Calculated properties

bare Cu(111), reaction [C4H11O3Si]H* + Hf(NMe2)4 → [C4H11O3Si]Hf(NMe2)3* + HNMe2 (Hf(NMe2)4 = tetrakis(dimethylamido)hafnium) at a full inhibitor layer of butyltrihydroxysilane (bound by Si(nBu)(OH)3 → SiC4H11O3* + ½ H2; 5.4 per nm²), 1.48 nm² cell, gas at 10 Pa | transition-state theory on optB88-vdW//r²SCAN+rVV10 (remark: not checked against measurements; from a constrained structure, not a true saddle; the final products' energy is unknown; the reference layer relaxed to a lower form; with estimated vibrations) | log10 of the net turnover frequency in s⁻¹ at 150 °C, neglecting competing reactions: -52.5 | log10 of the net turnover frequency in s⁻¹ at 250 °C, neglecting competing reactions: -43.5 | log10 of the net turnover frequency in s⁻¹ at 350 °C, neglecting competing reactions: -37.4